Computed values

* RbFeSe<sub>2</sub> [C2/c, no. 15]: r2SCAN+rVV10 magnetic moment per atom 0.00 μB/atom